DFT results

crystal; system; method; remark; Fermi level, counted upwards from the conduction band minimum, at which the ion takes two electrons and parts into a neutral O vacancy and a distant ion (charge +1) [eV]
F_O in amorphous In-Zn oxide (In:Zn = 1:1); local environment of the original O: three Zn–O bonds (1.93, 1.95, 2.18 Å), one In–O bond (2.05 Å); hybrid DFT (HSE06); "a learned potential made the glass; not checked against measurements; one site in one model"; 0.49
F on O's site in amorphous InGaZnO4 of low density (5.53 g/cm³); at an O site originally bonded to Ga at 1.86 Å, Zn at 1.94 Å, In at 2.32 Å, In at 2.40 Å; hybrid DFT (HSE06); "a learned potential made the glass; not checked against measurements; one site in one model"; 0.39